1. reaction MoHCp(CO)3(g) + 1/2 (CH3)2NNH2(g) → Mo(s) + CpH(g) + 1/4 CH2CHCCH(g) + 1/2 CH3NCH2(g) + 3/2 CO2(g) + 1/2 HCN(g): optB88-vdW//rev-vdW-DF2 (remark: this method missed its lab check, putting depositions too far uphill) ΔE_el for the reaction 0.81 eV, Gibbs reaction energy at 200 °C, all gases at 1 bar each -0.75 eV, Gibbs reaction energy at 300 °C, all gases at 1 bar each -1.07 eV, Gibbs reaction energy at 400 °C, all gases at 1 bar each -1.37 eV
2. reaction 1/2 [CoCl2]2(g) + 5/2 SiH3N(CH3)2(g) → CoSi2(s) + 1/2 SiCl4(g) + 5/2 HN(CH3)2(g) + 5/2 H2(g): r2SCAN+rVV10//rev-vdW-DF2 (remark: this method missed its lab check, putting depositions too far uphill) ΔE_el for the reaction -2.84 eV, Gibbs reaction energy at 200 °C, all gases at 1 bar each -3.79 eV, Gibbs reaction energy at 300 °C, all gases at 1 bar each -4.00 eV, Gibbs reaction energy at 400 °C, all gases at 1 bar each -4.21 eV
3. reaction Ti(N(CH3)2)2Cl2(g) + 11/3 [Al(CH3)2Cl]2(g) + 9/2 H2(g) → Al3Ti(s) + 11/3 Al(CH3)Cl2(g) + 2/3 AlCl3(g) + 2 CH3NCH2(g) + 11 CH4(g): rev-vdW-DF2 (remark: this method missed its lab check, putting depositions too far uphill) ΔE_el for the reaction 0.58 eV, Gibbs reaction energy at 200 °C, all gases at 1 bar each -4.07 eV, Gibbs reaction energy at 300 °C, all gases at 1 bar each -5.09 eV, Gibbs reaction energy at 400 °C, all gases at 1 bar each -6.06 eV
4. reaction TaI5(g) + 2 SiCl4(g) + 13/2 H2(g) → TaSi2(s) + 8 HCl(g) + 5 HI(g): r2SCAN+rVV10//rev-vdW-DF2 (remark: this method missed its lab check, putting depositions too far uphill) ΔE_el for the reaction 8.40 eV, Gibbs reaction energy at 200 °C, all gases at 1 bar each 5.56 eV, Gibbs reaction energy at 300 °C, all gases at 1 bar each 5.00 eV, Gibbs reaction energy at 400 °C, all gases at 1 bar each 4.44 eV
5. reaction Ir(EtCp)(cod)(g) + 67/4 O2(g) → Ir(s) + 15 CO2(g) + 7 H2(g) + 7/2 H2O(g), cod: 1,5-cyclooctadiene: rev-vdW-DF2 (remark: this method missed its lab check, putting depositions too far uphill) ΔE_el for the reaction -66.89 eV, Gibbs reaction energy at 200 °C, all gases at 1 bar each -72.28 eV, Gibbs reaction energy at 300 °C, all gases at 1 bar each -73.22 eV, Gibbs reaction energy at 400 °C, all gases at 1 bar each -74.19 eV
6. the reaction Ni(CH2CHCH2)Cp(g) + 3 SiH2I2(g) → NiSi2(s) + CpH(g) + CH3CHCH2(g) + SiI2(g) + 4 HI(g): RPBE//rev-vdW-DF2 (remark: this method missed its lab check, putting depositions too far uphill) ΔE_el for the reaction 1.60 eV, Gibbs reaction energy at 200 °C, all gases at 1 bar each -0.39 eV, Gibbs reaction energy at 300 °C, all gases at 1 bar each -0.79 eV, Gibbs reaction energy at 400 °C, all gases at 1 bar each -1.18 eV
7. reaction 55/14 Ni2Si(s) + NiCl2(g) → 2/7 Ni31Si12(s) + 1/2 SiCl4(g): r2SCAN+rVV10//rev-vdW-DF2 (remark: this method missed its lab check, putting depositions too far uphill) ΔE_el for the reaction -2.12 eV, Gibbs reaction energy at 200 °C, all gases at 1 bar each -1.62 eV, Gibbs reaction energy at 300 °C, all gases at 1 bar each -1.51 eV, Gibbs reaction energy at 400 °C, all gases at 1 bar each -1.41 eV
8. reaction Ti(CH3)Cl3(g) + 4 Al(CH3)3(g) + 7/2 H2(g) → TiAl(s) + 3 Al(CH3)2Cl(g) + 7 CH4(g): rev-vdW-DF2 (remark: this method missed its lab check, putting depositions too far uphill) ΔE_el for the reaction -5.50 eV, Gibbs reaction energy at 200 °C, all gases at 1 bar each -5.22 eV, Gibbs reaction energy at 300 °C, all gases at 1 bar each -5.29 eV, Gibbs reaction energy at 400 °C, all gases at 1 bar each -5.34 eV
9. reaction Mo(s) + MoO2I2(g) → MoI2(s) + MoO2(s): optB88-vdW//rev-vdW-DF2 (remark: this method missed its lab check, putting depositions too far uphill) ΔE_el for the reaction -2.95 eV, Gibbs reaction energy at 200 °C, all gases at 1 bar each -1.74 eV, Gibbs reaction energy at 300 °C, all gases at 1 bar each -1.50 eV, Gibbs reaction energy at 400 °C, all gases at 1 bar each -1.27 eV
10. reaction 1/2 [NiCl2]2(g) + H2(g) → Ni(s) + 2 HCl(g): optB88-vdW//rev-vdW-DF2 (remark: this method missed its lab check, putting depositions too far uphill) ΔE_el for the reaction -0.75 eV, Gibbs reaction energy at 200 °C, all gases at 1 bar each -0.92 eV, Gibbs reaction energy at 300 °C, all gases at 1 bar each -0.96 eV, Gibbs reaction energy at 400 °C, all gases at 1 bar each -1.00 eV
11. reaction 1/2 [ScCl3]2(g) + 3 [AlI3]2(g) + 6 H2(g) → Al3Sc(s) + 3 AlClI2(g) + 12 HI(g): RPBE//rev-vdW-DF2 (remark: this method missed its lab check, putting depositions too far uphill) ΔE_el for the reaction 13.17 eV, Gibbs reaction energy at 200 °C, all gases at 1 bar each 8.64 eV, Gibbs reaction energy at 300 °C, all gases at 1 bar each 7.80 eV, Gibbs reaction energy at 400 °C, all gases at 1 bar each 6.98 eV
12. reaction Rh(hfac)(CO)2(g) + 9/2 HCHO(g) → Rh(s) + 3/2 C2H2(g) + 17/2 CO(g) + 1/2 H2(g) + 6 HF(g), hfac: hexafluoroacetylacetonate: RPBE//rev-vdW-DF2 (remark: this method missed its lab check, putting depositions too far uphill) ΔE_el for the reaction 3.71 eV, Gibbs reaction energy at 200 °C, all gases at 1 bar each -4.88 eV, Gibbs reaction energy at 300 °C, all gases at 1 bar each -6.52 eV, Gibbs reaction energy at 400 °C, all gases at 1 bar each -8.16 eV